{"formula": "Ru2CoNiGe4", "sg": "Cm", "case": "(010) surface, 7.5 Å film", "xc": "HSEsol", "remark": "doubtful: it includes the strain energy of another functional's geometry", "surface formation energy [J/m2]": 1.9}
{"formula": "OsBiSe", "sg": "P2₁/c, no. 14", "case": "(0 1 0) surface plane, 16.0 Å film", "xc": "r²SCAN", "surface formation energy [J/m2]": 1.0}
{"formula": "Au₃InSb₂", "sg": "I4/mmm, no. 139", "case": "(1 0 0) surface plane, 4.0 Å film", "xc": "PET-OMAD-S (machine-learned potential)", "surface formation energy [J/m2]": 0.5}
{"formula": "β-LiSn", "sg": "I4₁/amd, no. 141", "case": "(0 0 1) surface plane, 10.7 Å film", "xc": "PET-MAD-S 1.6 (machine-learned potential)", "surface formation energy [J/m2]": 0.7}
{"formula": "NbMoCo₄", "sg": "P-3m1, no. 164", "case": "(10-10) surface plane, 4.0 Å film", "xc": "r²SCAN", "remark": "doubtful: it includes the strain energy of another functional's geometry", "surface formation energy [J/m2]": 2.8}
{"formula": "Y₃Cu₂", "sg": "Cmmm, no. 65", "case": "(1 1 0) surface plane, 12.7 Å film", "xc": "mBEEF", "remark": "doubtful: it includes the strain energy of another functional's geometry", "surface formation energy [J/m2]": 1.2}
{"formula": "Ca₃Ni₂Ga₄", "sg": "C2/m, no. 12", "case": "(0 1 0) surface plane, 8.6 Å film", "xc": "mBEEF", "remark": "doubtful: it includes the strain energy of another functional's geometry", "surface formation energy [J/m2]": 1.0}
{"formula": "Co₄NiCu", "sg": "P3m1, no. 156", "case": "(11-20) surface plane, 6.1 Å film", "xc": "r²SCAN", "surface formation energy [J/m2]": 2.4}
{"formula": "Ca3W2N6", "sg": "I4/mmm", "case": "(101) surface, 3.8 Å film", "xc": "HSE06", "remark": "doubtful: it includes the strain energy of another functional's geometry", "surface formation energy [J/m2]": 0.9}
{"formula": "VFeSb", "sg": "P6₃/mmc, no. 194", "case": "(10-10) surface plane, 11.3 Å film", "xc": "r²SCAN", "surface formation energy [J/m2]": 0.8}
{"formula": "V7Pt", "sg": "I4/mmm", "case": "(100) surface, 6.3 Å film", "xc": "r2SCAN+SOC", "remark": "doubtful: it includes the strain energy of another functional's geometry", "surface formation energy [J/m2]": 2.9}
{"formula": "BeZnS₂", "sg": "I-42d, no. 122", "case": "(1 1 0) surface plane, 7.2 Å film", "xc": "PET-OMat-S+D3(BJ) (machine-learned potential)", "surface formation energy [J/m2]": 0.8}